Compound	System	Functional	Remark	Result
melt-quenched amorphous InGaZnO$_4$ (quench rate 270 K/ps)	Zn atom (bonded to 5 O; 2.53 Å from the defect) at interstitial H (charge -1; as a hydroxyl; nearest metals Zn at 2.5 Å, Ga at 2.8 Å, In at 2.9 Å, Zn at 3.0 Å and Ga at 3.1 Å)	DFT (r2SCAN)	such values missed their lab check; a learned potential made the glass; metals trap two of the electrons, and in HSE06 such forms are almost never as stable as charge +1; includes a lasting rearrangement of the glass	⁶⁷Zn quadrupolar coupling constant C_Q 22.8 MHz; asymmetry parameter η of the electric field gradient tensor 0.31
amorphous TiO2 with 4.1 OH per nm²	reaction TiCl4 → TiCl3* + Cl*, 1.46 nm² cell	optB88-vdW//r2SCAN+rVV10	r2SCAN+rVV10 missed its lab check on barriers; one patch of a glass that a learned potential made	transition-state energy relative to the separated reactants -0.89 eV
isolated system of one neutral bromine atom and one neutral barium atom	lowest-lying state found, central collision (b = 0), energy in the centre-of-mass frame	scalar-relativistic r2SCAN	not checked against measurements	r$_{min}$(E = 1000 eV) 0.690 Å; r$_{min}$(E = 3000 eV) 0.4851 Å
aqueous cleavage of the Ti-N bond of Ti(NH2)3-NHTi(NH2)3 (a cluster model of a nitrogen-rich nitride of Ti) by water	hydrolyzed in pure water, 3 more waters included explicitly	PBE0-D3(BJ)/SMD//B3LYP-D4	this method missed its lab check; the change with temperature is unreliable; the metal has fewer neighbors than in many solids, so may react far more easily than its film; the metal may hold too few waters; ωB97M-V's barriers on metals are below measured ones; forms with a further bridge, which can be much lower, were left out	log10 of the pseudo-first-order Eyring rate constant per bond in s⁻¹ at 80 °C in pure water 8.6; log10 of the pseudo-first-order Eyring rate constant per bond in s⁻¹ at 160 °C in pure water 9.4